Computed values

GdHO₂ in P2₁/m | DFT (PBEsol) | mean distance d_avg of the 7 nearest atoms from the Gd site: 2.361 angstrom